crystal, space group, case, theory, remark, result
Tl₄ZnTe₃, #45, -, r2SCAN+rVV10, -, bulk modulus 25 GPa
KMg(CO₃)(HCO₃), #1, -, PBE0, -, formation energy -1.78 eV/atom
BiGaO3, Cm, -, "r2SCAN+rVV10, harmonic", -, "lowest optical phonon frequency ω_opt(Γ) in r2SCAN (< 0 if imaginary) 81 cm^-1; r2SCAN wavenumber of the highest optical mode at Γ excluding the non-analytical term 656 cm^-1; softest cell-doubling zone-boundary phonon in r2SCAN (imaginary frequencies given as negative) -35 cm^-1; r2SCAN imaginary soft-mode frequency (most negative value, 0 if none) -35 cm^-1; max. phonon freq. (r2SCAN) 735 cm^-1"
NdPt2Zn4, P42/mnm, -, r²SCAN, -, V/N 17.2 Å³/atom
CsCaAlF₆, #216, -, r²SCAN, -, magnetic moment per atom 0.00 μB per atom
TlGaO₂, #46, -, r2SCANh, -, V/N 15.6 Å³/atom
Ba₂CrOsO₆, #187, -, HSE, -, calculated direct band gap 2.70 eV; density ρ 7.49 g/cm3
N₂S₅F₂, #1, -, r2SCAN+rVV10, -, density ρ 2.22 g/cm3; energy relative to the most stable decomposition products 420 meV per atom; cohesive energy (E_coh) 3.07 eV/atom
UCo2P2, P4/nmm, -, GGA-PBEsol, -, f-electron excitation energy to the unoccupied bands in the Hubbard-I approximation 3.2 eV
K2LiCrF6, P4/mmm, transition: Néel, PBE force theorem, -, Curie-Weiss temperature ΘCW from force-theorem exchange parameters -110 K; width of the magnon spectrum from force-theorem calculations 36 meV; spin-wave velocity c from force-theorem calculations 12.9 km s⁻¹
Na₈LiTe, #129, spin-unpolarized, GGA-PBE, -, V/N 34.3 Å³/atom
PmAu4Zn2, I4/mmm, -, r²SCAN, 4f moments left out, magnetic moment per atom 0.00 μB per atom